Calculated properties

monoclinic Ga2O3, defect pair of a Ti-for-Ga substitution and a Ga monovacancy, ground-state configuration in each charge state by HSE06 (remark: the supercell may bias an open shell's anisotropy; its two charges lie on unlike sites or axes; not checked against measurements) -> (0/-2) charge transition level above the VBM at -1.5% hydrostatic volume change 1.741 eV, (0/-2) charge transition level above the VBM at +1.5% hydrostatic volume change 1.639 eV, defect level E(0/-2) − Ev, (001) biaxial strain of -2% 1.767 eV, defect level E(0/-2) − Ev, (001) biaxial strain of +2% 1.445 eV, (0/-2) charge transition level above the VBM at -1% strain under uniaxial stress along [100] 1.735 eV, (0/-2) charge transition level above the VBM at +1% strain under uniaxial stress along [100] 1.636 eV